First-principles data

Crystal	System	Theory	Remark	Result
a-InGaO (In:Ga = 1:2)	O atom (bonded to 2 In and 2 Ga; 2.80 Å from the defect) at an O vacancy holding one H (charge +1; as H on metal; the missing O was bonded to 2 In and 1 Ga; nearest metals Ga at 1.7 Å, In at 2.1 Å, In at 2.3 Å, Ga at 3.4 Å and Ga at 3.5 Å)	HSE06 on r2SCAN geometries	such values missed their lab check; a learned potential made the glass	NQCC C_Q for ¹⁷O 4.66 MHz
a-InGaO (In:Ga = 1:1)	O atom (bonded to 1 In and 2 Ga at 1.85 to 2.11 Å), quenched structure 8, no defects	LAK on r2SCAN geometries	such values missed their lab check; a learned potential made the glass	NQCC C_Q for ¹⁷O 5.92 MHz
a-GaZnO (Ga:Zn = 1:2)	O atom (bonded to 4 Zn at 1.95 to 2.01 Å), quenched structure 6, no defects	r2SCAN with semicore states	such values missed their lab check; a learned potential made the glass	NQCC C_Q for ¹⁷O 2.84 MHz
a-InGaO (In:Ga = 3:1)	O atom (bonded to 2 In and 1 Ga; 3.42 Å from the defect) at interstitial H (charge +1; as a hydroxyl; nearest metals In at 2.5 Å, In at 2.7 Å, In at 2.9 Å, In at 3.0 Å and In at 3.1 Å)	DFT (r2SCAN)	such values missed their lab check; a learned potential made the glass	NQCC C_Q for ¹⁷O 4.40 MHz; η$_{Q}$ 0.36
a-InZnO (In:Zn = 5:1)	O atom (bonded to 3 In; 3.03 Å from the defect) at two interstitial H from a split H2 (charge 0; as one H on metal and a hydroxyl; the metals nearest to either H are In at 1.8 Å, Zn at 2.3 Å, Zn at 2.4 Å, In at 2.8 Å and In at 2.8 Å)	HSE06 on r2SCAN geometries	such values missed their lab check; a learned potential made the glass	NQCC C_Q for ¹⁷O 8.20 MHz
amorphous form of Ga$_{2}$O$_{3}$	O atom (bonded to 3 Ga; 2.70 Å from the defect) at an O vacancy with one H 2.9 Å away (charge -1; as H on metal; the missing O was bonded to 3 Ga; the metals nearest to the vacant site are Ga at 1.3 Å, Ga at 1.6 Å, Ga at 2.6 Å, Ga at 3.5 Å and Ga at 3.5 Å)	HSE06 on r2SCAN geometries	such values missed their lab check; a learned potential made the glass; metals trap two of the electrons	NQCC C_Q for ¹⁷O 5.25 MHz
a-GaZnO (Ga:Zn = 5:1)	O atom (bonded to 3 Ga; 3.29 Å from the defect) at an O vacancy holding one H (charge +1; as H on metal; the missing O was bonded to 3 Ga; nearest metals Ga at 1.6 Å, Ga at 1.9 Å, Ga at 2.3 Å, Ga at 3.2 Å and Ga at 3.6 Å)	LAK on r2SCAN geometries	such values missed their lab check; a learned potential made the glass; includes a lasting rearrangement of the glass	NQCC C_Q for ¹⁷O 5.12 MHz
amorphous form of In$_{2}$O$_{3}$	O atom (bonded to 3 In; 3.53 Å from the defect) at interstitial H (charge -1; as H on metal; nearest metals In at 1.9 Å, In at 2.0 Å, In at 2.8 Å, In at 3.0 Å and In at 3.3 Å)	DFT (r2SCAN)	such values missed their lab check; a learned potential made the glass; usually not the lowest form at this charge	NQCC C_Q for ¹⁷O 5.02 MHz; η$_{Q}$ 0.55
a-InGaZnO (In:Ga:Zn = 4:1:1)	O atom (bonded to 2 In and 1 Ga; 3.31 Å from the defect) at an O vacancy with one H 3.7 Å away (charge -1; as H on metal; the missing O was bonded to 4 In; the metals nearest to the vacant site are Ga at 1.7 Å, In at 1.7 Å, In at 1.8 Å, In at 3.2 Å and Zn at 3.6 Å)	DFT (r2SCAN)	such values missed their lab check; a learned potential made the glass; it may ionize in a larger cell; metals trap two of the electrons, and in HSE06 such forms are almost never as stable as charge +1	NQCC C_Q for ¹⁷O 4.19 MHz; η$_{Q}$ 0.23
amorphous InGaZnO4	O atom (bonded to 2 In and 1 Zn; 2.90 Å from the defect) at an O vacancy holding one H (charge -1; as H on metal; the missing O was bonded to 3 In; nearest metals In at 1.7 Å, In at 1.8 Å, In at 2.2 Å, Zn at 3.1 Å and In at 3.2 Å)	DFT (r2SCAN)	such values missed their lab check; a learned potential made the glass; it may ionize in a larger cell; metals trap two of the electrons, and in HSE06 such forms are almost never as stable as charge +1	NQCC C_Q for ¹⁷O 3.66 MHz; η$_{Q}$ 0.09
a-InZnO (In:Zn = 2:1)	O atom (bonded to 3 In and 1 Zn; 3.46 Å from the defect) at interstitial H (charge -1; as a hydroxyl; nearest metals Zn at 2.4 Å, In at 2.5 Å, Zn at 2.8 Å, Zn at 2.8 Å and Zn at 2.9 Å)	LAK on r2SCAN geometries	such values missed their lab check; a learned potential made the glass; it may ionize in a larger cell; metals trap two of the electrons, and in HSE06 such forms are almost never as stable as charge +1; includes a lasting rearrangement of the glass	NQCC C_Q for ¹⁷O -2.26 MHz
a-InGaZnO (In:Ga:Zn = 3:1:1)	O atom (neighbours Zn at 2.06 Å (which has 4 O), In at 2.14 Å (6 O), In at 2.20 Å (5 O), In at 2.22 Å (5 O); 2.68 Å from the defect) at an O vacancy (charge +2; the missing O was bonded to 2 In and 2 Zn; nearest metals Zn at 2.2 Å, In at 2.5 Å, Zn at 2.6 Å, In at 2.7 Å and Zn at 3.6 Å)	LAK on r2SCAN geometries	such values missed their lab check; a learned potential made the glass; the sign means little, as η is near 1	NQCC C_Q for ¹⁷O 1.12 MHz; η$_{Q}$ 0.95